At the PBEsol level, the (010) surface of Ba6IrO2 in C2/m (6.5 Å film) shows a surface formation energy of 0.41 J/m².